Computed values

Within r²SCAN+rVV10, Ni2IrTe6 in C2/m is found to have a Te 5p orbital occupancy per atom of 4.1 and a mean energy of the filled tellurium 5p states measured from the Fermi level of -3.62 eV.
α-MgPd3 was studied in r2SCAN meta-GGA, where its Pd 4d orbital occupancy per atom equals 9.5 and its mean energy of the filled palladium 4d states measured from the Fermi level equals -2.51 eV.
Within r²SCAN+rVV10, CsInI4 in P21/c is found to have a Cs 5p orbital occupancy per atom of 6.0, a cesium 5p band centre (filled states only, valence band top at zero) of -7.57 eV, an In 5s orbital occupancy per atom of 1.0, an indium 5s band centre (filled states only, valence band top at zero) of -5.80 eV, an In 5p orbital occupancy per atom of 1.7 and an I 5p orbital occupancy per atom of 5.3.
LiTi3S6 in P-3m1 was studied in r²SCAN+rVV10, where its Ti 3d orbital occupancy per atom equals 2.7, its mean energy of the filled titanium 3d states measured from the Fermi level equals -3.63 eV, its S 3p orbital occupancy per atom equals 4.6 and its mean energy of the filled sulfur 3p states measured from the Fermi level equals -3.69 eV.
Within r2SCAN meta-GGA, Hg3(AsO4)Br in P213 is found to have a Hg 5d orbital occupancy per atom of 9.9, a mercury 5d band centre (filled states only, valence band top at zero) of -5.53 eV, an As 4s orbital occupancy per atom of 0.5, an arsenic 4s band centre (filled states only, valence band top at zero) of -8.98 eV, an As 4p orbital occupancy per atom of 1.2 and an arsenic 4p band centre (filled states only, valence band top at zero) of -4.97 eV.
Within r2SCAN meta-GGA, Hf2CoSn2 in C2/m is found to have a Hf 5d orbital occupancy per atom of 3.1, a mean energy of the filled hafnium 5d states measured from the Fermi level of -2.23 eV, a Co 3d orbital occupancy per atom of 7.9, a mean energy of the filled cobalt 3d states measured from the Fermi level of -1.99 eV, a Sn 5s orbital occupancy per atom of 1.3 and a mean energy of the filled tin 5s states measured from the Fermi level of -8.22 eV.
Within r²SCAN+rVV10, LaZrSb in P4/nmm is found to have a Sb 5s orbital occupancy per atom of 1.4, a mean energy of the filled antimony 5s states measured from the Fermi level of -9.74 eV, a Sb 5p orbital occupancy per atom of 3.6 and a mean energy of the filled antimony 5p states measured from the Fermi level of -3.10 eV.
Within r2SCAN meta-GGA, Sr2Ag3AuAl4 in P-4m2 is found to have an Ag 4d orbital occupancy per atom of 9.8, a mean energy of the filled silver 4d states measured from the Fermi level of -5.50 eV, an Au 5d orbital occupancy per atom of 9.6, a mean energy of the filled gold 5d states measured from the Fermi level of -5.23 eV, an Al 3p orbital occupancy per atom of 2.6 and a mean energy of the filled aluminum 3p states measured from the Fermi level of -2.49 eV.
Within r²SCAN+rVV10, Na2Ag2HgCl6 in C2/m is found to have an Ag 4d orbital occupancy per atom of 9.9, a silver 4d band centre (filled states only, valence band top at zero) of -1.68 eV, a Hg 5d orbital occupancy per atom of 10, a mercury 5d band centre (filled states only, valence band top at zero) of -5.96 eV, a Cl 3p orbital occupancy per atom of 5.6 and a chlorine 3p band centre (filled states only, valence band top at zero) of -2.61 eV.
Within r²SCAN+rVV10, La3PaS7 in Cmcm is found to have a La 5d orbital occupancy per atom of 1.7, a La 4f orbital occupancy per atom of 0.2, a lanthanum 4f band centre (filled states only, valence band top at zero) of -1.26 eV, a Pa 6d orbital occupancy per atom of 2.7, a Pa 5f orbital occupancy per atom of 1.7 and a protactinium 5f band centre (filled states only, valence band top at zero) of -1.54 eV.
Within r²SCAN+rVV10, KNaIrBr6 in P312 is found to have a K 3p orbital occupancy per atom of 6.0, a mean energy of the filled potassium 3p states measured from the Fermi level of -12.58 eV, an Ir 5d orbital occupancy per atom of 7.3, a mean energy of the filled iridium 5d states measured from the Fermi level of -2.79 eV, a Br 4p orbital occupancy per atom of 5.4 and a mean energy of the filled bromine 4p states measured from the Fermi level of -2.03 eV.
La8PtGa2 in C2/m was studied in r2SCAN meta-GGA, where its Ga 4s orbital occupancy per atom equals 1.2, its mean energy of the filled gallium 4s states measured from the Fermi level equals -5.88 eV, its Ga 4p orbital occupancy per atom equals 2.1 and its mean energy of the filled gallium 4p states measured from the Fermi level equals -1.40 eV.